## In₄Ag₃ (No. 12)
SevenNet-0 (machine-learned potential) results
bulk elastic modulus: 49 GPa

## Fe3RhSi4 (R3)
r2SCAN results
remark: doubtful
bulk elastic modulus: 208 GPa

## Sr2ZnBN3 (P4/mmm)
MACE-MPA-0 (machine-learned potential) results
bulk elastic modulus: 86 GPa

## GaAlAu₂O₄ (No. 166)
LDA results
bulk elastic modulus: 201 GPa